Q: What does GGA-PBEsol give for trigonal Rb2AgCoCl6 (#164)?
A: The average electron effective mass is 1.74 m0.

Q: What does GGA-PBEsol give for monoclinic InAlTe3 (#9)?
A: The min. optical phonon freq. at Γ (imag. as negative) is 34.69 cm⁻¹.

Q: What does MGGAC give for orthorhombic TaAsTe(100) surface (#71) (5.4 Å slab)?
A: The D(E) averaged from about 0.2 eV below to about 0.2 eV above EF is 0.461 states/eV per atom.

Q: What does GGA-PBEsol give for Hg replacing Zn in tetragonal BeZnSi2As4 (#82) (substitution level 1/4)?
A: The substitution energy is 0.93 eV.

Task: estimate the PET-OMat-S (machine-learned potential) result for tetragonal disodium chromate (#121).
Answer: Voigt–Reuss–Hill shear modulus 7.01 GPa, VRH-averaged elastic modulus E 19.32 GPa, second-order elastic constant C11 36.72 GPa, second-order elastic constant C12 22.97 GPa, second-order elastic constant C13 22.83 GPa and second-order elastic constant C33 30.36 GPa

Q: What does HISS give for the (100) surface of TlHBr2 (I4/mcm) (7.3 Å film)?
A: The calculated lowest direct bandgap is 4.138 eV.

Q: What does HSE06 hybrid DFT give for a 2D sheet of platinum diselenide?
A: The IP is 6.14 eV.

Task: estimate the MS0 result for L12 TiPd3 (remark: doubtful: the average over energy may be far from the value at the Fermi level itself, and can even change the other way).
Answer: D(E) averaged from about 0.4 eV below to about 0.4 eV above EF 0.629 states/eV per atom

Q: What does HSEsol give for monoclinic CdHg4S5(010) surface (#8) (4.2 Å slab)?
A: The calculated VBM–CBM gap is 2.19 eV.

Task: estimate the GAM result for La replacing Y in monoclinic YRh2PtB (#10) (substitution level 1/6).
Answer: D(E) averaged from about 0.4 eV below to about 0.4 eV above EF 0.133 states/eV per atom

Q: What does MS0 give for the (110) surface of AgInHfS3 (Cmcm) (7.0 Å film)?
A: The calculated lowest direct bandgap is 1.202 eV.

Q: What does PET-OMat-S (machine-learned potential) give for a neutral N interstitial in Ti2V2C3N (R-3m) (32-atom cell, from the pure elements)?
A: The formation energy is 3.81 eV.